Computed values

As3 Nb4 P3 Ta2 [C2], germanium-on-phosphorus substitution (Ge<sub>P</sub>) (next to 3 Nb and 3 Ta), 1 in 9 by SG4 → calculated energy separation between the highest filled and lowest empty states 0.000 eV
In5GaP2As4 [P3m1], Zn substituting for Ga, 1 in 4 by GAM → calculated energy separation between the highest filled and lowest empty states 0.000 eV
Ag1 F6 Na2 Tl1 [R3], neutral antisite thallium on the sodium sublattice (Tl<sub>Na</sub>) (site 2 of 2), 30-atom cell by DD-RSH-CAM → calculated energy separation between the highest filled and lowest empty states 5.232 eV
Se3 Zr1 [P2<sub>1</sub>/m], bismuth-on-selenium substitution (Bi<sub>Se</sub>) (site 3 of 3), 16.7% Bi by vdW-DF → calculated energy separation between the highest filled and lowest empty states 0.000 eV
Pt1 Si1 Ti1 [Pnma] by DFT (LDA) → calculated energy separation between the highest filled and lowest empty states 0.000 eV
Ge1 Hg1 Sr2 [Fm-3m], neutral strontium vacancy (V<sub>Sr</sub>), 32-atom cell by DFT-r2SCAN → calculated energy separation between the highest filled and lowest empty states 0.000 eV
mcbirneyite (Cu<sub>3</sub>V<sub>2</sub>O<sub>8</sub>), manganese-on-copper substitution (Mn<sub>Cu</sub>) (4-fold site), 1 in 6 by vdW-DF-C09 → calculated energy separation between the highest filled and lowest empty states 0.000 eV
Ga4 In2 P1 Sb5 [P3m1], tin-on-antimony substitution (Sn<sub>Sb</sub>) (site 2 of 5), 5% Sn by DFT-HSE06 → calculated energy separation between the highest filled and lowest empty states 0.000 eV
α-Mg<sub>2</sub>C<sub>3</sub>, nickel-on-carbon substitution (Ni<sub>C</sub>) (2-fold site), 1 in 24 by DD-RSH-CAM → calculated energy separation between the highest filled and lowest empty states 1.635 eV
Cd3 Mg2 Te6 Zn1 [Cm], lithium-on-magnesium substitution (Li<sub>Mg</sub>) (site 1 of 2), 25% Li by WC → calculated energy separation between the highest filled and lowest empty states 0.000 eV
Ge7 S3 Se1 Te3 [P1], aluminum-on-germanium substitution (Al<sub>Ge</sub>) (next to 1 S and 2 Se), 1 in 14 by DFT (LDA) → calculated energy separation between the highest filled and lowest empty states 0.000 eV
chalcopyrite CdGeAs<sub>2</sub> by WC (remark: doubtful: the k-points may have missed a band edge, or a crossing of bands) → calculated energy separation between the highest filled and lowest empty states 0.198 eV
SnGeSe2 [P3m1], Bi substituting for Ge (site 2 of 3), 1 in 9 by DFT-HSE06 → calculated energy separation between the highest filled and lowest empty states 0.000 eV
Cs2 P2 Pt1 [C2/c], selenium-on-phosphorus substitution (Se<sub>P</sub>), 1 in 12 by DFT-r2SCAN → calculated energy separation between the highest filled and lowest empty states 0.458 eV
Ag3AsS4 [Pmn21] by PBE0 → calculated energy separation between the highest filled and lowest empty states 2.339 eV
Cd4 S1 Se2 Te1 [Amm2] by DFT-PBEsol → calculated energy separation between the highest filled and lowest empty states 0.127 eV
In7 P4 Sb3 [P1], neutral phosphorus vacancy (V<sub>P</sub>) (site 4 of 4), 28-atom cell by N12 → calculated energy separation between the highest filled and lowest empty states 0.000 eV
As7 Ga1 In6 [Cm], tin-on-indium substitution (Sn<sub>In</sub>) (site 6 of 6), 1 in 18 by DFT-PBEsol (remark: doubtful: it relaxed to a cell whose proportions differ from the given one's by over 8%) → calculated energy separation between the highest filled and lowest empty states 0.000 eV
Al1 O4 W1 [C2/m], iron-on-aluminum substitution (Fe<sub>Al</sub>), 1 in 8 by DFT-PBEsol (remark: doubtful: the cells may differ in a second way, such as a distortion that only some of them made, so their differences needn't come from the stated change) → calculated energy separation between the highest filled and lowest empty states 0.145 eV
As1 Li1 Sn1 [R-3m] by DFT-HSE06 → calculated energy separation between the highest filled and lowest empty states 0.000 eV
Mo2 S5 Te3 W2 [P3m1], neutral tellurium vacancy (V<sub>Te</sub>) (site 1 of 3), 48-atom cell by DFT (LDA) → calculated energy separation between the highest filled and lowest empty states 0.000 eV
As2 Cd1 [I4<sub>1</sub>22], zinc-on-cadmium substitution (Zn<sub>Cd</sub>), 1 in 8 by DFT (LDA) → calculated energy separation between the highest filled and lowest empty states 0.058 eV, calculated width of the largest electronic gap close to E<sub>F</sub> 0.304 eV; vs measured: undoped As2 Cd1 (I4122): band gap 1.0 eV (approximate value, crystalline)
In2Ga2AsSb3 [Pm], Zn substituting for In (site 2 of 2), 1 in 8 by DFT-HSE06 → calculated energy separation between the highest filled and lowest empty states 0.000 eV
Mg1 O2 Zn1 [I-42d], manganese-on-zinc substitution (Mn<sub>Zn</sub>), under +0.75% of biaxial strain in the (001) plane, 1 in 8 by GW (G0W0 from r²SCAN) → calculated energy separation between the highest filled and lowest empty states 2.488 eV
Ba2 Cu1 Ge2 O7 [P-42<sub>1</sub>m] by HISS → calculated energy separation between the highest filled and lowest empty states 4.815 eV, largest on-site spin moment 0.811 Bohr magnetons
As1 Hg1 P1 [R3m] by DFT-PBEsol → calculated energy separation between the highest filled and lowest empty states 0.200 eV
In5GaAs3Sb3 [P3m1], neutral In interstitial, 36-atom cell by optPBE-vdW → calculated energy separation between the highest filled and lowest empty states 0.000 eV
As1 Fr1 Zn1 [P6<sub>3</sub>/mmc], mercury-on-zinc substitution (Hg<sub>Zn</sub>), 1 in 8 by DFT-PBEsol → calculated energy separation between the highest filled and lowest empty states 0.000 eV
Pb4 Se2 Sn3 Te5 [Cm], antimony-on-lead substitution (Sb<sub>Pb</sub>) (site 4 of 4), 1 in 12 by vdW-DF3-opt1 → calculated energy separation between the highest filled and lowest empty states 0.000 eV
In1 O3 Y1 [P6<sub>3</sub>cm], palladium-on-indium substitution (Pd<sub>In</sub>), 1 in 6 by DFT-PBEsol → calculated energy separation between the highest filled and lowest empty states 0.217 eV
α-HgS, vanadium-on-mercury substitution, 1 in 12 by DSH → calculated energy separation between the highest filled and lowest empty states 2.046 eV, M<sub>tot</sub> per cell 3 Bohr magnetons, largest on-site spin moment 2.656 Bohr magnetons
Ge2 N4 Zr1 [Cc], vanadium-on-zirconium substitution, 1 in 4 by GAM → calculated energy separation between the highest filled and lowest empty states 0.288 eV